First-principles data

Compound & Symmetry & Case & Theory & Remark & Result \\
\hline
CdSnAsSb & I2$_1$2$_1$2$_1$, no. 24 & - & r2SCAN & - & cell length a 6.317 Å; unit-cell parameter b 6.387 Å; lattice parameter c 12.52 Å; ρ 5.624 g/cm³; mean distance to the closest neighbouring atom 2.703 Å; mean interatomic distance between antimony and its 4 nearest neighbouring atoms 2.806 Å \\
MnCoF$_6$ & R-3, no. 148 & - & TASK & not the ground state & max. atomic spin moment m$_s$ 3.181 μ_B \\
RbCdAsBr3Cl3 & P1 & on the lattice of RbCdSbBr3Cl3 & PBE0+SOC & - & computed minimum vertical band gap 4.756 eV \\
CdHgZn$_5$Se$_7$ & R3m, no. 160 & - & Stillinger-Weber (force field) & - & lowest optical-branch frequency at the BZ center (negative for an imaginary mode) 25.14 cm^-1 \\
ScInCl$_4$Br$_2$ & C2, no. 5 & - & LDA & - & ΔE$_f$ -1.76 eV per atom \\
Mg$_2$Zn$_3$Al & R-3m, no. 166 & -0.8% equibiaxial strain in (0001) & r2SCAN & - & average volume per atom 16.5 A^3/atom \\
TiRhCuPb & F-43m & - & MACE-MPA-0 (machine-learned potential) & without LO-TO splitting & highest phonon wavenumber at q = 0 (without LO–TO splitting) 154 cm^-1 \\
In$_2$BiO$_2$ & Fmmm, no. 69 & - & OFR2 & - & average volume per atom 18.8 A^3/atom \\